Computed values

With BSE on r2SCAN, we obtain for AlInCu2SeS3 (P1) a S K-edge XLD of 0.35 Mb and a BSE core-exciton binding energy of the first S K-edge peak of 0.1 eV. With BSE on r2SCAN, we obtain for SiSF8 (Cmm2) a S K-edge XLD of 2.02 Mb and a BSE core-exciton binding energy of the first S K-edge peak of 8.0 eV. With BSE on r2SCAN, we obtain for SiS2F12 (R-3) a S K-edge XLD of 2.19 Mb and a BSE core-exciton binding energy of the first S K-edge peak of 7.4 eV. With BSE on r2SCAN, we obtain for (SOF3)(BF4) (R3) a S K-edge XLD of 1.80 Mb and a BSE core-exciton binding energy of the first S K-edge peak of 6.8 eV. With BSE on r2SCAN, we obtain for (SF3)(BF4) (R3m) a S K-edge XLD of 2.12 Mb and a BSE core-exciton binding energy of the first S K-edge peak of 7.9 eV.